With OFR2, we obtain for MnCo2Ge (Fm-3m) (ε_[111] = -0.8%, uniaxial) a magnetic moment per atom of 1.25 μ_B/atom. In experiments on unstrained MnCo2Ge (Fm-3m), the saturation moment per atom is 1.28 μB.